In3Ga4SbAs6 (R3m), -2% biaxial strain in the (0001) plane by r²SCAN => strain normal to the (0001) plane 1.018 %
GeS2 (P3_121) by HSE => theoretical band gap 3.14 eV [measured: GeS2 (phase not stated): band gap 3.4 eV]
W2VSnS8 (Imm2), -1.5% biaxial strain in the (010) plane by HSE06+D3(BJ) => energy relative to the unstrained cell 5.884 meV/atom, mean in-plane stress, positive in tension -3.655 GPa
ScCoZn (Imma), -2% biaxial strain in the (100) plane by r²SCAN => lattice constant a 5.119 Å, lattice constant b 5.065 Å, lattice constant c 6.634 Å, density 6.537 g/cm³, mean distance to the nearest neighbour 2.530 Å, shortest distance from Co to its first shell of neighbours 2.448 Å
AuCd5Ga4 (R-3m) by r²SCAN => energy of formation 0.06 eV per atom
C6Cl4O2 (P2_1/c), +0.75% biaxial strain in the (001) plane by GAM => hole mass (harmonic mean over directions) 2.948 m_e
MgPb3S4 (C2/m), -1% biaxial strain in the (001) plane by GGA-PBEsol => volume 23.4 Å³ per atom
V3WCN2 (Imm2), -2.4% biaxial strain in the (010) plane by r²SCAN => density of states within about 0.2 eV of the Fermi level 0.529 states/eV per atom, mean in-plane stress, positive in tension -21.24 GPa
cubic NaTaO3 by GGA-PBEsol (remark: doubtful) => mean electron mass 0.40 electron masses
TaVGe (Imma), -1.6% uniaxial strain along [100] by PET-OMat-S (machine-learned potential) => energy relative to the unstrained cell 2.129 meV/atom, uniaxial stress, positive in tension -2.674 GPa
Tl2SCl4Br2 (I4/mmm) by PET-OMat-S (machine-learned potential) => volume 29.3 Å³ per atom
ordered Ta0.5Nb0.5VO3 (R3), spins ferromagnetic by rMS-RPBEl => net moment 0.40 μB per atom
Se2S (P2_1), -2.4% biaxial strain in the (001) plane by HSE06+D3 => lattice constant a 4.273 Å, lattice constant b 8.480 Å, lattice constant c 4.709 Å, density 3.698 g/cm³, mean distance to the nearest neighbour 2.201 Å, shortest distance from Se to its first shell of neighbours 2.200 Å
Ti3VRu2Si4 (Amm2), +3% uniaxial strain along [010], other dimensions held by PBEsol+DMFT => largest lasting moment of a d shell in the paramagnet 0.900 μB, largest instantaneous moment of a d shell 2.076 μB, mass enhancement of the quasiparticles 1.556
PrAg7O12 (Im-3), +2.25% uniaxial strain along [110] by HSE => density of states within about 0.4 eV of the Fermi level 0.207 states/eV per atom
CFN (P4/nmm) by HSE06+D3 => theoretical band gap 7.20 eV
C18H15NO2 (P2_1) by HSE06+D3 => theoretical band gap 4.42 eV
ReCoIn (I4mm) by LDA => net moment 0.00 μB per atom
Ge2Se5 (C2/m) by r2SCAN0 => theoretical band gap 2.28 eV
ordered WNi3Si0.5Ge1.5 (I4mm), on the lattice of W2Ru6SiGe3 by r²SCAN => density of states within about 0.4 eV of the Fermi level 0.606 states/eV per atom
Sn6NO (R-3) by HSE => theoretical band gap 0.00 eV
Fe2S3 (C2/m) by LDA => net moment 0.45 μB per atom
BaCuSeO6 (P312), on the lattice of BaCuTeO6 by PBEsol+DMFT => largest lasting moment of a d shell in the paramagnet 0.190 μB, largest instantaneous moment of a d shell 0.945 μB, mass enhancement of the quasiparticles 1.202
Ir8Ni (I4/mmm), +2% biaxial strain in the (110) plane by GFN1-xTB (tight binding) => energy relative to the unstrained cell 7.881 meV/atom, mean in-plane stress, positive in tension 3.789 GPa